HSE06 (partly with r²SCAN force constants) + T-matrix and Boltzmann transport predicts that substitutional tantalum on the silicon site in 4H-silicon carbide (4H polytype, quasi-cubic (k) Si site, charge +1, no free-carrier scattering, 1e20 defects/cm³) (remark: the same calculation in r2SCAN missed its lab check on dopants that give free carriers; from a small supercell, whose images affect the defect strongly) has a mean phonon-defect scattering rate from the mass change alone (2 THz) of 3.3 ns⁻¹, a mean phonon-defect scattering rate from the mass change alone (3 THz) of 38 ns⁻¹, a mean phonon-defect scattering rate from the mass change alone (4 THz) of 540 ns⁻¹, a mean phonon-defect scattering rate from the mass change alone (6 THz) of 140 ns⁻¹, a mean phonon-defect scattering rate from the mass change alone (8 THz) of 63 ns⁻¹ and a mean phonon-defect scattering rate from the mass change alone (12 THz) of 68 ns⁻¹.